1. methylated amorphous SiO2 (a model of SiOCH), with 2.8 Si-CH3 and 1.4 OH per nm², bis(cyclopentadienyl)nickel adsorbed on a full inhibitor layer of (dimethylamino)trimethylsilane (bound by SiMe3(NMe2) + H* → SiC3H9* + C2H7N; 0.7 per nm²), 1.45 nm² cell, gas at 10 Pa: transition-state theory on rev-vdW-DF2//r2SCAN+rVV10 (remark: not checked against measurements; one patch of a glass that a learned potential made; the slab may have a lower form; with estimated vibrations) log10 of the equilibrium fractional coverage by the intact molecule, ignoring reactions (250 °C) -7.9
2. pristine (100) surface of TiN, reaction CH3O3S* → CH3O2S* + O* at a full inhibitor layer of methanesulfonic acid (bound by MeSO3H → CH3SO3* + ½ H2; 5.6 per nm²), 1.78 nm² cell: transition-state theory on rev-vdW-DF2//r2SCAN+rVV10 (remark: r2SCAN+rVV10 missed its lab check on layers' densities and losses; the products may lie far above their lowest places; with estimated vibrations) log10 of the reverse rate constant in s⁻¹ (250 °C) 10.5
3. monoclinic HfO2(-111) chlorinated to 2.3 Cl/nm² at terminal sites and 6.9 Cl/nm² at bridging sites, reaction Cl* + Hf(MeCp)2Me(OMe) → OMe* + Hf(MeCp)2MeCl (Hf(MeCp)2Me(OMe) = methoxo(methyl)bis(methylcyclopentadienyl)hafnium), 1.31 nm² cell, gas at 10 Pa: transition-state theory on rev-vdW-DF2//r2SCAN+rVV10 (remark: this method missed its lab check on sticking probabilities; includes the strain of a crowded layer; with estimated vibrations) log10 of the rate constant of the reaction from the adsorbed state in s⁻¹ (250 °C) -7.2
4. bare Cu(111), reaction [C6H6N]* + SiH(NMe2)3 → NMe2* + [C6H6N]SiH(NMe2)2 (SiH(NMe2)3 = tris(dimethylamino)silane) at a full inhibitor layer of aniline (bound by aniline → C6H6N* + ½ H2; 5.4 per nm²), 1.48 nm² cell, gas at 10 Pa: transition-state theory on optB88-vdW//r2SCAN+rVV10 (remark: not checked against measurements; a higher saddle may lie on the way; a surface atom is drawn up, over an unknown barrier; an inhibitor lifts off the surface, over an unknown barrier; from a constrained structure, not a true saddle; with estimated vibrations) Arrhenius activation energy of the reaction from the adsorbed state (250 °C) 1.78 eV, log10 of the rate constant of the reaction from the adsorbed state in s⁻¹ (250 °C) -5.0, log10 of the reverse rate constant in s⁻¹ (250 °C) 6.5, log10 of the reaction probability per collision (250 °C) -18.5
5. pristine Ru(0001), reaction Hf(MeCp)2Me2 → C14H19Hf* + H* (by C-H scission; Hf(MeCp)2Me2 = dimethylbis(methylcyclopentadienyl)hafnium) at a full inhibitor layer of aniline (bound by aniline → C6H6N* + ½ H2; 1.9 per nm²), less one molecule per cell,, 1.57 nm² cell, gas at 10 Pa: transition-state theory on optB88-vdW//r2SCAN+rVV10 (remark: not checked against measurements; assumes that the H is carried off; with estimated vibrations) log10 of the net rate per site in s⁻¹, ignoring competing reactions (150 °C) 4.1, log10 of the net rate per site in s⁻¹, ignoring competing reactions (250 °C) 4.1, log10 of the net rate per site in s⁻¹, ignoring competing reactions (350 °C) 4.0
6. pristine W(110), reaction [C6H6N]* + HfI4 → I* + [C6H6N]HfI3* at a full inhibitor layer of aniline (bound by aniline → C6H6N* + ½ H2; 2.7 per nm²), 1.48 nm² cell, gas at 10 Pa: transition-state theory on r2SCAN+rVV10 (remark: not checked against measurements; from a constrained structure, not a true saddle; the product can fall back, so it assumes a further step that takes 1 s; the top may be a constrained point on the way into the layer; with estimated vibrations) log10 of the net rate per site in s⁻¹, ignoring competing reactions (150 °C) 4.0, log10 of the net rate per site in s⁻¹, ignoring competing reactions (250 °C) 1.4, log10 of the net rate per site in s⁻¹, ignoring competing reactions (350 °C) -1.1